Simulation summary

Sb_Si in IrSi(011) (Si termination, depth 2.7 Å), axis convention b < a < c by RPBE on rescaled rev-vdW-DF2 geometries (remark: the same calculation in rev-vdW-DF2 missed its lab check on pure metals; reference state: a whole plane shifted sideways, so it may depend on the slab's size) => energy of segregation from the corresponding site 4.5 Å deep to this site (negative if favorable) 0.13 eV
silicon (Si) in Fd-3m, No. 227, As on Si's site at the coherent twin boundary on (111), q = 0, impurity together with the carrier it contributes, as at high dopant concentration by PBEsol on rescaled r2SCAN geometries (VASP) (remark: not checked against measurements) => segregation energy at the site closest to the fault plane (negative = bound) -0.019 eV, E_seg at the most stable site near the fault, negative for binding -0.020 eV
SiC in P63mc, Tl on Si's site at the quadruple Shockley stacking fault (4,4) on (0001), 4H polytype, Zhdanov numbers counted towards the Si face, charge -1 by r2SCAN (VASP) (remark: not checked against measurements; uncertain by about 0.01 eV from the potential step across the fault) => segregation energy (on the site nearest the fault plane, negative if bound, from the bulk's hexagonal site, from the side of the polar fault on which the guest's energy is lower) 0.118 eV
I in place of one Ti atom 2.2 Å below the Ti(0001) surface by BEEF-vdW on rescaled rev-vdW-DF2 geometries (remark: the same calculation in rev-vdW-DF2 missed its lab check on pure metals; magnetic, but relaxed without spin; reference state: magnetic, but relaxed without spin) => energy of segregation from the corresponding site 4.5 Å deep to this site (negative if favorable) 0.59 eV
ruthenium aluminide (RuAl) in Pm-3m, No. 221, Mn on Ru's site at the top of the slip by [001] on (110) by RPBE on r2SCAN geometries (remark: not checked against measurements; the straight path's top, though a path that relaxes sideways is lower) => segregation energy at the site closest to the fault plane (negative = bound) 0.081 eV, E_seg at the most stable site near the fault, negative for binding -0.070 eV
InAs in F-43m, S on As's site at the antiphase boundary on (110), after sliding sideways from the ideal structure, charge +1 by PBEsol on r2SCAN geometries (remark: not checked against measurements; the reference site may not be converged) => segregation energy at the site closest to the fault plane (negative = bound) 0.463 eV, E_seg at the most stable site near the fault, negative for binding -0.067 eV
iridium (Ir) in Fm-3m, No. 225, Li on Ir's site at the intrinsic stacking fault on (111) by PBEsol on r2SCAN geometries (remark: not checked against measurements) => segregation energy at the site closest to the fault plane (negative = bound) -0.392 eV
gallium arsenide (GaAs) in F-43m, No. 216, Se on As's site at the antiphase boundary on (110), with an in-plane translation away from the ideal structure, q = +1 by PBEsol on rescaled r2SCAN geometries (VASP) (remark: not checked against measurements) => segregation energy at the site closest to the fault plane (negative = bound) 0.350 eV, E_seg at the most stable site near the fault, negative for binding -0.042 eV
aluminum arsenide (AlAs) in F-43m, No. 216, interstitial H at the antiphase boundary on (110), with an in-plane translation away from the ideal structure, q = +1 by HSE06 on r2SCAN geometries (remark: not checked against measurements) => ΔE_seg, most favourable site in the fault, negative values favouring segregation -1.490 eV
aluminum (Al) in Fm-3m, No. 225, V on Al's site at the intrinsic stacking fault on (111) by RPBE on r2SCAN geometries (remark: not checked against measurements; the reference site may not be converged; this method finds another magnetic state) => segregation energy at the site closest to the fault plane (negative = bound) 0.024 eV, E_seg at the most stable site near the fault, negative for binding -0.032 eV
aluminum nitride (AlN) in P6_3mc, No. 186, Sb on Al's site at the inversion domain boundary of the type IDB* on (10-10), charge state 0 by HSE06 on r2SCAN geometries (remark: not checked against measurements) => segregation energy at the site closest to the fault plane (negative = bound) -0.061 eV
zinc oxide (ZnO) in P6_3mc, No. 186, Te on O's site at the prismatic stacking fault on (11-20), 1/2[1-101] shift, net charge 0 in units of the elementary charge by PBEsol on r2SCAN geometries (remark: not checked against measurements) => segregation energy at the site closest to the fault plane (negative = bound) -0.584 eV
Rh in Fm-3m, Sb on Rh's site at the coherent twin boundary on (111) by DFT-r2SCAN (remark: not checked against measurements) => segregation energy at the site closest to the fault plane (negative = bound) -0.035 eV, E_seg at the most stable site near the fault, negative for binding -0.055 eV
germanium (Ge) in Fd-3m, No. 227, Ti on Ge's site at the extrinsic stacking fault on (111), charge state 0 by HSE06 on r2SCAN geometries (VASP) (remark: not checked against measurements) => segregation energy at the site closest to the fault plane (negative = bound) -0.062 eV, E_seg at the most stable site near the fault, negative for binding -0.100 eV
carbon (C) in Fd-3m, No. 227, interstitial Na at the coherent twin boundary on (111), charge state +1 by PBEsol on r2SCAN geometries (remark: not checked against measurements) => ΔE_seg, most favourable site in the fault, negative values favouring segregation -2.993 eV
copper (Cu) in Fm-3m, No. 225, Co on Cu's site at the top of the slip by 1/6[11-2] on (111) by DFT-r2SCAN (remark: not checked against measurements) => segregation energy at the site closest to the fault plane (negative = bound) 0.037 eV, E_seg at the most stable site near the fault, negative for binding -0.001 eV, change in fault energy per 1% of sites, estimated for a dilute random solid solution 2.2 mJ/m²
one In atom filling a single Ni vacancy 0.3 Å beneath the Ni/Si-terminated (111) facet of NiSi, indium atom shifts off its nominal site on relaxing, crystal axes b < a < c by RPBE on rescaled rev-vdW-DF2 geometries (remark: the same calculation in rev-vdW-DF2 missed its lab check on pure metals; metastable, as the impurity lies lower away from the site; reference state: metastable, as a structure with a displaced host atom lies over 1 eV lower) => energy of segregation from the corresponding site 4.0 Å deep to this site (negative if favorable) -2.63 eV
ruthenium (Ru) in Fm-3m, No. 225, Co on Ru's site at the coherent twin boundary on (111) by DFT-r2SCAN (remark: not checked against measurements) => segregation energy at the site closest to the fault plane (negative = bound) 0.010 eV, E_seg at the most stable site near the fault, negative for binding -0.053 eV
W in Im-3m, Rh on W's site at the top of the slip by 1/2[1-11] on (110) by RPBE on r2SCAN geometries (remark: not checked against measurements) => segregation energy at the site closest to the fault plane (negative = bound) -0.987 eV
rhodium aluminide (RhAl) in Pm-3m, No. 221, Al vacancy at the antiphase boundary on (110), fault vector 1/2[1-11], slid laterally off the ideal configuration by PBEsol on r2SCAN geometries (remark: not checked against measurements; the reference site may not be converged) => segregation energy at the site closest to the fault plane (negative = bound) 1.156 eV, E_seg at the most stable site near the fault, negative for binding 0.475 eV
Ag in Fm-3m, Sb on Ag's site at the intrinsic stacking fault on (111) by RPBE on rescaled r2SCAN geometries (VASP) (remark: not checked against measurements) => segregation energy at the site closest to the fault plane (negative = bound) -0.032 eV
molybdenum (Mo) in Im-3m, No. 229, Cu on Mo's site at the coherent twin boundary on (112) by RPBE on r2SCAN geometries (remark: not checked against measurements) => segregation energy at the site closest to the fault plane (negative = bound) -0.071 eV, E_seg at the most stable site near the fault, negative for binding -0.306 eV
tantalum (Ta) in Im-3m, No. 229, Re on Ta's site at the coherent twin boundary on (112), after in-plane rigid-body translation from the ideal configuration by DFT-r2SCAN (remark: not checked against measurements) => segregation energy at the site closest to the fault plane (negative = bound) 0.351 eV, E_seg at the most stable site near the fault, negative for binding 0.074 eV
indium phosphide (InP) in F-43m, No. 216, Sb on In's site at the coherent twin boundary on (111), rotation twin, q = 0 by HSE06 on r2SCAN geometries (VASP) (remark: not checked against measurements) => segregation energy at the site closest to the fault plane (negative = bound) -0.027 eV, E_seg at the most stable site near the fault, negative for binding -0.070 eV
gallium nitride (GaN) in P6_3mc, No. 186, Sc on Ga's site at the I2 stacking fault on (0001), charge state 0 by HSE06 on r2SCAN geometries (remark: not checked against measurements) => segregation energy at the site closest to the fault plane (negative = bound) 0.095 eV, E_seg at the most stable site near the fault, negative for binding 0.008 eV
nitrogen incorporated at one lattice site of the aluminum plane that terminates the (001) surface of theta-phase CuAl2, N shifts off the site during geometry optimization by RPBE on rescaled rev-vdW-DF2 geometries (remark: the same calculation in rev-vdW-DF2 missed its lab check on pure metals; reference state: metastable, as a structure with a displaced host atom lies lower) => energy of segregation from the corresponding site 4.7 Å deep to this site (negative if favorable) -0.42 eV
Al3Sc in Pm-3m, Ta on Al's site at the superlattice intrinsic stacking fault on (111), with a shift of 1/3[-1-12] by RPBE on r2SCAN geometries (remark: not checked against measurements) => segregation energy at the site closest to the fault plane (negative = bound) -0.154 eV, E_seg at the most stable site near the fault, negative for binding -0.154 eV
Au in Fm-3m, Re on Au's site at the coherent twin boundary on (111) by PBEsol on r2SCAN geometries (remark: not checked against measurements; this method finds another magnetic state) => segregation energy at the site closest to the fault plane (negative = bound) 0.095 eV, E_seg at the most stable site near the fault, negative for binding 0.068 eV
indium nitride (InN) in P6_3mc, No. 186, B on In's site at the inversion domain boundary of the type IDB* on (10-10), charge state 0 by PBEsol on r2SCAN geometries (remark: not checked against measurements) => segregation energy at the site closest to the fault plane (negative = bound) -0.181 eV
tantalum disilicide (TaSi2) in P6_222, No. 180, P on Si's site at the stacking fault on (0001), displacement vector 1/6[2-1-10] by PBEsol on r2SCAN geometries (remark: not checked against measurements) => segregation energy at the site closest to the fault plane (negative = bound) -0.104 eV, E_seg at the most stable site near the fault, negative for binding -0.149 eV
substitutional W at a top-layer Ni site of the Ni-terminated δ-Ni2Si(100) surface, axis convention b < a < c by BEEF-vdW on rescaled rev-vdW-DF2 geometries (remark: the same calculation in rev-vdW-DF2 missed its lab check on pure metals; run without spin, though it may be magnetic) => energy of segregation from the corresponding site 4.4 Å deep to this site (negative if favorable) 1.10 eV
NiAl in Pm-3m, V on Ni's site at the antiphase boundary on (112), with a shift of 1/2[11-1] by PBEsol on r2SCAN geometries (remark: not checked against measurements; this method finds another magnetic state) => segregation energy at the site closest to the fault plane (negative = bound) -0.652 eV